Ca6FeN5 (R3c) was studied in DFT (r2SCAN), where its phonon mean free path at 50% cumulative lattice thermal conductivity at 300 K (BTE, r2SCAN) equals 7.9 nm and its four-phonon scattering fraction for heat-carrying modes at 300 K from the Boltzmann transport equation with r2SCAN equals 8.0 %.
Within DFT (r2SCAN), TaPtAl (P63/mmc) is found to have a phonon mean free path at 50% cumulative lattice thermal conductivity at 300 K (BTE, r2SCAN) of 26.0 nm and a four-phonon scattering fraction for heat-carrying modes at 300 K from the Boltzmann transport equation with r2SCAN of 22.9 %.
CsRb3Ir4Ta4O24 (P312) was studied in DFT (r2SCAN), where its phonon mean free path at 50% cumulative lattice thermal conductivity at 300 K (BTE, r2SCAN) equals 9.9 nm and its four-phonon scattering fraction for heat-carrying modes at 300 K from the Boltzmann transport equation with r2SCAN equals 16.4 %.
Within DFT (r2SCAN), Mg2Mn(CN2)3 (C2/m) is found to have a phonon mean free path at 50% cumulative lattice thermal conductivity at 300 K (BTE, r2SCAN) of 31.4 nm and a four-phonon scattering fraction for heat-carrying modes at 300 K from the Boltzmann transport equation with r2SCAN of 16.0 %.
Within DFT (r2SCAN), PdPo7O16 (P-1) is found to have a phonon mean free path at 50% cumulative lattice thermal conductivity at 300 K (BTE, r2SCAN) of 11.1 nm and a four-phonon scattering fraction for heat-carrying modes at 300 K from the Boltzmann transport equation with r2SCAN of 9.6 %.
YRh(BO3)2 (R32) was studied in DFT (r2SCAN), where its phonon mean free path at 50% cumulative lattice thermal conductivity at 300 K (BTE, r2SCAN) equals 31.5 nm, its mean κ_lat at 300 K with no phonon–isotope scattering (r2SCAN phonon BTE) equals 5.60 W m⁻¹ K⁻¹ and its four-phonon scattering fraction for heat-carrying modes at 300 K from the Boltzmann transport equation with r2SCAN equals 7.3 %.
Within DFT (r2SCAN), full-Heusler Ru2TiGe is found to have a phonon mean free path at 50% cumulative lattice thermal conductivity at 300 K (BTE, r2SCAN) of 29.3 nm and a four-phonon scattering fraction for heat-carrying modes at 300 K from the Boltzmann transport equation with r2SCAN of 8.0 %.
Zn3GeP2Se2 (Pm) was studied in r2SCAN+rVV10, where its phonon mean free path at 50% cumulative lattice thermal conductivity at 300 K (BTE, r2SCAN) equals 148.5 nm and its four-phonon scattering fraction for heat-carrying modes at 300 K from the Boltzmann transport equation with r2SCAN equals 10.6 %.
SbS2 (C2/m) was studied in r2SCAN+rVV10, where its phonon mean free path at 50% cumulative lattice thermal conductivity at 300 K (BTE, r2SCAN) equals 10.0 nm, its mean κ_lat at 300 K with no phonon–isotope scattering (r2SCAN phonon BTE) equals 1.78 W m⁻¹ K⁻¹, its four-phonon scattering fraction for heat-carrying modes at 300 K from the Boltzmann transport equation with r2SCAN equals 23.3 % and its r2SCAN-BTE phonon thermal conductivity at 300 K, maximised over all directions equals 3.44 W m⁻¹ K⁻¹.
TlPb6BiNiSi6O21 (R32) was studied in DFT (r2SCAN), where its phonon mean free path at 50% cumulative lattice thermal conductivity at 300 K (BTE, r2SCAN) equals 14.1 nm and its four-phonon scattering fraction for heat-carrying modes at 300 K from the Boltzmann transport equation with r2SCAN equals 16.0 %.
CrWO4 (P-1) was studied in DFT (r2SCAN), where its phonon mean free path at 50% cumulative lattice thermal conductivity at 300 K (BTE, r2SCAN) equals 125.1 nm and its four-phonon scattering fraction for heat-carrying modes at 300 K from the Boltzmann transport equation with r2SCAN equals 1.9 %.
Within DFT (r2SCAN), LuBeCrO4 (Pnma) is found to have a phonon mean free path at 50% cumulative lattice thermal conductivity at 300 K (BTE, r2SCAN) of 43.0 nm and a four-phonon scattering fraction for heat-carrying modes at 300 K from the Boltzmann transport equation with r2SCAN of 9.8 %.